According to AM05, ZnCd₆Se₃Te₄ [Cm] (remark: doubtful: it includes the strain energy of another functional's geometry) has a heat of formation of -0.48 eV/atom.